Calculated properties

[DFT (r2SCAN)] hexagonal LaHf3N4 (lanthanum hafnium nitride) (No. 194): shear modulus G = 145.9 GPa, Young's modulus = 357 GPa
[strained cells' stresses (r²SCAN+rVV10)] BaGe2 (Pnma): P-wave modulus (AMSET input) = 63 GPa
[hybrid DFT (HSE06)] rhombohedral Ca4HgSe5 (calcium mercury selenide) (No. 160): κ_lat (a axis, 300 K, HSE06 BTE) = 1.79 W m-1 K-1, κ_L along b at room temperature (BTE, HSE06) = 1.79 W m-1 K-1, κ_L along c at room temperature (HSE06, phonon BTE) = 0.59 W m-1 K-1, Λ_50 at room temperature (phonon BTE, HSE06) = 8.8 nm, mean phonon thermal conductivity κ_ph at room temperature for isotopically pure material (Boltzmann transport, HSE06) = 1.41 W m-1 K-1, four-phonon scattering fraction for heat-carrying phonons at room temperature (BTE, HSE06) = 24.6 %
[DFT (r2SCAN)] tetragonal intermetallic Hf2MnZn (No. 123): calculated density = 11.83 g cm⁻³, energy above the convex hull of competing phases = 50 meV/atom, atomisation energy per atom = 4.52 eV/atom, N(E_F) = 0.48 per eV per atom